oxidation by aqueous H2SO5 of the Si–Si bond in silicon modeled as a Si(SiH3)(OH)2–SiH3 cluster, 3 extra explicit H2O, preassociated etchant at 1 mol/L, concerted oxidation
functional: r2SCAN-D4/SMD//B3LYP-D4
remark: this method missed its lab check; the change with temperature is unreliable; B3LYP-D4 and ωB97M-V disagree, so the saddle may be misplaced
log10 of the Eyring rate per bond in s⁻¹ (80 °C, 1 mol/L of preassociated etchant): 2.1
log10 of the Eyring rate per bond in s⁻¹ (130 °C, 1 mol/L of preassociated etchant): 2.3

Si-O bond breaking by HF in the water-solvated Si(CH3)3-OSiH3 cluster model of a low-permittivity organosilicate, plus 3 explicit H2O, etchant conc. 1 M, proceeding associatively
functional: PBE0-D3(BJ)/SMD//B3LYP-D4
remark: this method missed its lab check; the change with temperature is unreliable
log10 of the Eyring rate per bond in s⁻¹ (80 °C, 1 mol/L of etchant): -5.2

breaking of the Ge-O bond in a cluster model of GeO2, Ge(OH)3-OGeH3, on reaction with H3PO4 in the aqueous phase, plus 3 explicit H2O, etchant conc. 1 M, proceeding associatively
functional: r2SCAN-D4/SMD//B3LYP-D4
remark: this method missed its lab check; the change with temperature is unreliable
log10 of the Eyring rate per bond in s⁻¹ (80 °C, 1 mol/L of etchant): 6.7
log10 of the Eyring rate per bond in s⁻¹ (160 °C, 1 mol/L of etchant): 5.6

aqueous cleavage of the Si-N bond of Si(OSi(OH)3)(OH)2-NHSiH3 (a cluster model of nitride with silica on it) by OH⁻, plus 3 explicit H2O, etchant conc. 1 M, proceeding associatively
functional: r2SCAN-D4/SMD//B3LYP-D4
remark: this method missed its lab check; the change with temperature is unreliable; ωB97M-V's Si-N barriers are far below those from measured etch rates
log10 of the Eyring rate per bond in s⁻¹ (80 °C, 1 mol/L of etchant): 4.8

aqueous Si-N bond scission in Si(NHSiH3)2(OH)-NHSiH3 (a cluster representing silicon nitride) by H3PO4 in the presence of H3O⁺, associative route in 1 M pre-associated etchant with 3 extra explicit solvent waters
functional: LC-ωPBE-D3(BJ)/SMD//B3LYP-D4
remark: this method missed its lab check; the change with temperature is unreliable; ωB97M-V's Si-N barriers are far below those from measured etch rates
log10 of the Eyring rate per bond in s⁻¹ (80 °C, 1 mol/L of preassociated etchant): 6.8
log10 of the Eyring rate per bond in s⁻¹ (160 °C, 1 mol/L of preassociated etchant): 6.0

aqueous cleavage of the Si-C bond of Si(OH)3-C2H5 (a cluster model of a low-k film, as made or after a plasma) by OH⁻, plus 3 explicit H2O, etchant conc. 1 M, proceeding associatively
functional: PBE0-D3(BJ)/SMD//B3LYP-D4
remark: this method missed its lab check; the change with temperature is unreliable
log10 of the Eyring rate per bond in s⁻¹ (80 °C, 1 mol/L of etchant): -8.8

breaking of the Si-O bond in a cluster model of SiO2, Si(OSiH3)(OH)F-OSiH3, on reaction with HF in the aqueous phase, plus 3 explicit H2O, etchant conc. 1 M, proceeding associatively
functional: ωB97M-V/C-PCM//B3LYP-D4
remark: this method missed its lab check; the change with temperature is unreliable
log10 of the Eyring rate per bond in s⁻¹ (80 °C, 1 mol/L of etchant): 3.6

the aqueous cleavage of the Si-N bond of Si(OH)3-NHSiH3 (a cluster model of silicon nitride) by acid hydrolysis with H3O⁺, 3 further explicit waters, etchant at 1 mol/L, associative path
functional: ωB97M-V/C-PCM//B3LYP-D4
remark: this method missed its lab check; the change with temperature is unreliable; ωB97M-V's Si-N barriers are far below those from measured etch rates
log10 of the Eyring rate per bond in s⁻¹ (80 °C, 1 mol/L of etchant): 4.7
log10 of the Eyring rate per bond in s⁻¹ (160 °C, 1 mol/L of etchant): 4.2